rhombohedral Sr2Pd2Zn15 intermetallic in R-3m / r2SCAN / density 7.29 g/cm³ / energy above competing phases 35 meV/atom / cohesive energy 2.07 eV/atom / states at Fermi level 0.27 per eV per atom
Ce7ZrO16 in P4/mmm / r2SCAN / formation energy -3.70 eV/atom
Ce3Ga in Pm-3m, (111) surface / r2SCAN / surface energy 1.01 J/m2
Zn2SnGeP4 in I-4 / perturbation theory (r2SCAN) / electronic permittivity, as AMSET was given it 10.6
monoclinic calcium niobium oxide (CaNb4O8) in Cm / r2SCAN / magnetic moment 0.00 μB/atom
half-Heusler MgPdSb / r2SCAN / density 6.72 g/cm³ / energy above competing phases -52 meV/atom / cohesive energy 3.45 eV/atom / states at Fermi level 0.40 per eV per atom
NaTl in Cmcm / r2SCAN / width of the hyperbolic range of photon energy 0.00 eV / chroma C* 7 / lightness L* 87 / redness a* 2 / yellowness b* 6 / least plasma energy over polarisations 3.10 eV
cubic barium platinum arsenide (BaPtAs) in P213 / r2SCAN+rVV10 / density 8.88 g/cm³ / energy above competing phases -101 meV/atom / cohesive energy 4.95 eV/atom / states at Fermi level 0.29 per eV per atom